Calculated properties

r2SCAN+rVV10//rev-vdW-DF2 predicts that splitting of CH3CH* into CH3* + CH* on the mixed silicon/titanium-terminated Ti5Si3(0001) surface (remark: not checked against measurements; run without spin, with rev-vdW-DF2's change with spin added; the program warned about an electronic state) has a reaction energy for separately adsorbed reactants and products of -0.98 eV.
DD-PBE0 on HSE06 geometries predicts that the Rh_{Hf} defect in m-hafnium(IV) oxide (charge +2, spin 3/2, about C1 symmetry, nucleus: Hf with 7 O at 2.02 to 2.27 Å, 3.88 Å from the atom with the most spin) (remark: hardly checked against measurements for such a metal; a lower, rearranged state exists; the isotropic part lacks core polarization) has a ¹⁷⁷Hf isotropic hyperfine parameter a_iso of -5.57 MHz and a ¹⁷⁷Hf anisotropic hyperfine parameter b (A∥ = a + 2b) of -0.19 MHz.
r2SCAN+rVV10 gives a single Mn adatom at an A step (with a square microfacet) of Pt(111) (remark: the slab's magnetism may be an artefact) an adsorption energy difference between the foot of the step and the terrace (step minus terrace, negative if the step is favored) of -0.980 eV.
ωB97M-V/SMD//B3LYP-D4 gives the oxidation of the In–Sb bond in the InSb cluster model In(OH)2(H2O)-SbH2 by Br2 in aqueous solution (3 further explicit waters, etchant at 1 mol/L, multistep oxidation) (remark: this method missed its lab check; includes the metal's uptake of water; the metal may hold too few waters) a ΔG_INT1 vs. separate reactants (oxidant split, bond unbroken, no new ligand other than H2O on the metal, 25 °C) of -180.6 kJ mol⁻¹, a ΔG_rel of the 2nd intermediate vs. free reactants (intact bond, cleaved oxidant, only water or nothing newly bound to the metal), 25 °C of -201.6 kJ mol⁻¹, a ΔG‡ for In-Sb bond cleavage via TS3 measured from the separated reactants at 25 °C of -173.1 kJ mol⁻¹ and a relative free energy of the product complex (PC) at 25 °C, with the sum of the isolated reactants set to zero of -284.6 kJ mol⁻¹.
DFT (PBEsol) gives the band of the antisymmetric N-H stretch of weakly hydrogen-bonded NH2 bonded to Si (one mode per cell) at the reacting site after the step N-H* + Hf(NMe2)4 → N-Hf(NMe2)3* + HNMe2 on β-Si3N4(10-10) with 4.5 NH2 and 4.5 NH per nm² (1.3 nm² cell) (remark: not checked against measurements; the product may have lower forms; rough, from few k-points) a per-cell infrared absorption intensity summed over x and y in the surface plane of 160 km/mol.
r2SCAN meta-GGA predicts that the recoil ejection of GaCl from the surface of initially bare GaAs(110), then modified (added Cl: 5.9 per nm²) (kick along the outward normal to the group GaCl as a whole, which has 2 Ga-As and 1 Ga-Cl bonds to the surface and whose Ga lies 1.95 Å below the highest atom, 1.35 nm² cell at 0 K) (remark: not checked against measurements) has a frozen-fragment dissociation energy for loss of neutral GaCl of 3.23 eV.
rev-vdW-DF2//r2SCAN+rVV10 gives the reaction Ge2H5* + H* → GeH2* + GeH4(g) (elimination from an adsorbed fragment; the group's GeH3 leaves with the other site's H, and its Ge atom bonds to that site) at the two atoms of one dimer (Si-Ge2H5 and Si-H) on silicon (001)-2x1 passivated with hydrogen except at the sites involved (2.36 nm² cell) (remark: not checked against measurements; a higher saddle may lie on the way; the saddle covers only part of the step) an activation energy of 2.30 eV.
HSE06 hybrid DFT predicts that the Co_{Al} defect in rhombohedral lanthanum aluminium oxide (in its lowest form at each charge) (remark: a doubtful electronic state; not checked against measurements) has a (+/0) defect level above the top of the valence band of 0.97 eV.
harmonic transition-state theory on RPBE//rev-vdW-DF2 predicts that the surface reaction AlFI* → AlI* + F* on aluminum-terminated D023-ZrAl3(110) has a log10 of the forward rate constant in s⁻¹ at 200 °C of 8.5, a log10 of the forward rate constant in s⁻¹ at 300 °C of 9.3, a log10 of the forward rate constant in s⁻¹ at 400 °C of 9.9 and a log10 of the reverse rate coefficient in s⁻¹ per surface site at 300 °C, for unit coverages of the reacting species of 11.0.
r2SCAN meta-GGA gives H_i near the a-Y2O3/a-SiO2 interface (2.0 Å into the amorphous SiO2 from interface 1, bonded to 1 O at charge +1, bonded to 1 Si at charge -1) (remark: one site in one model; includes a wider rearrangement of the stack; the H stays a proton, with its electrons on the stack's own atoms; not converged with the cell's size; the same calculation in HSE06 missed its lab check) a Hubbard U of the defect level, U_eff, with q = 0 as the middle charge state of -3.48 eV.
HISS gives a Si vacancy near the interface of HfO2/SiO2 on Si0.75Ge0.25(001) pseudomorphically strained to Si (7.3 Å into the Si0.75Ge0.25 from interface 4, the lower (001) face of Si0.75Ge0.25 against SiO2, at a site bonded to 1 Ge + 3 Si, Fermi level at the VBM of Si0.75Ge0.25, against Si) (remark: one site in one model; includes a wider rearrangement of the stack; the carrier is trapped on other atoms nearby; not checked against measurements) a formation energy (q = +1) of 4.02 eV.
r2SCAN meta-GGA predicts that the As_{i} defect in aluminium nitride (neutral, 1 unpaired electron) has a nearest-neighbor As–N distance of 1.80 angstrom, an As–N stretching force constant for the nearest N atom of 25.4 eV/Å², a nearest-neighbor As–Al distance of 2.23 angstrom, an As–Al stretching force constant for the nearest Al atom of 15.8 eV/Å², an As–Al distance to the 2nd nearest Al atom of 2.25 angstrom and a bond-stretching force constant between arsenic and its 2nd closest aluminum atom of 13.5 eV/Å².
DD-r2SCAN gives Al on Si's site next to B on Si's site in Si2N2O [Cmc21] (in its lowest form at each charge) (remark: its two charges lie on unlike sites or axes; not checked against measurements) a (+/0) defect level above the top of the valence band of 0.93 eV, a pressure coefficient of the (+1/0) transition level relative to the valence band maximum of 17 meV/GPa and a pressure coefficient of E_C − ε(+1/0) of 46 meV/GPa.
LAK on r2SCAN geometries gives an O atom (bonded to 2 In and 1 Ga; 2.96 Å from the defect) at interstitial H (charge -1; as H on metal; nearest metals In at 1.9 Å, In at 2.2 Å, In at 2.7 Å, In at 2.8 Å and Ga at 2.9 Å) in non-crystalline In–Ga–Zn oxide with [In]:[Ga]:[Zn] = 3:2:1 (remark: such values missed their lab check; a learned potential made the glass; usually not the lowest form at this charge) a C_Q(¹⁷O) of 4.52 MHz.
a mean-field microkinetic model on rev-vdW-DF2 (worse than guessing on published processes) predicts that thermal ALD of ZrSi2 on Si-terminated ZrSi2(021) (axes c < a < b) from Zr(CH3O)(MeCp)2(CH3), then SiH3N(CH3)2 (doses: 10 Pa for 2 s then 100 Pa for 10 s, with 5 s purges) (remark: this model missed its lab check; the model has no sink for the precursor's carbon, so any that stays limits growth; no growth of ZrSi2, with solid Si3N4 favoured; that may be false, as this functional puts deposition too far uphill) has a net growth per cycle (GPC) of Si at 100 °C of 0.00 atoms/nm², a net growth per cycle (GPC) of Zr at 100 °C of 0.00 atoms/nm², a net growth per cycle (GPC) of Si at 200 °C of 0.00 atoms/nm² and a net growth per cycle (GPC) of Zr at 200 °C of 0.00 atoms/nm².
HSE06 hybrid DFT predicts that interstitial H near the interface of amorphous SiO2 on β-Ga2O3(010) (1.6 Å into the amorphous SiO2 from interface 2, bonded to 1 O at charge +1, bonded to 1 Ga at charge -1, Fermi level at the VBM of β-Ga2O3, against H2 molecules) (remark: one site in one model; includes a wider rearrangement of the stack; its depth differs with its charge; not checked against measurements) has a formation energy (q = -1) of 2.92 eV.